First-principles data

compound & case & method & remark & initial-state chemical shift of the O 1s binding energy from its mean in the defect-free film [eV] & initial-state ΔBE(O 1s) vs. the same atom without the defect [eV] \\
\hline
InGaZnO$_4$ (amorphous) & O atom (bonded to 1 In and 2 Ga; 3.09 Å from the defect) at an O vacancy holding one H (charge +1; as H on metal; the missing O was bonded to 3 In and 1 Ga; nearest metals In at 2.1 Å, In at 2.2 Å, Ga at 2.3 Å, In at 2.3 Å and Ga at 3.3 Å) & r2SCAN & not checked against measurements; a learned potential made the glass; without the cell's charged background, about 0.2 eV higher per unit of positive charge; with the core hole its sign may differ & 0.36 & 0.11 \\